First-principles data

According to r2SCAN+rVV10, a C atom (bonded to 3 H and O; C-O 1.42 Å; one of 2 alike) of intact adsorbed Hf(OMe)4 on amorphous SiO2 with 4.1 Si-CH3 per nm² (coverage 0.69 per nm²) (remark: one small patch, and a learned potential made the glass) has a r(C-H) of 1.09 Å and a height above the topmost non-hydrogen atom of the adsorbate-free surface of -3.0 Å.